crystal  space group  theory  result
YZrSn  P4/nmm  r²SCAN  site-averaged Zr spin moment (incl. induced contributions) 0.14 μ_B
CaMn2O4  Fddd  r²SCAN  site-averaged Mn spin moment (incl. induced contributions) 3.92 μ_B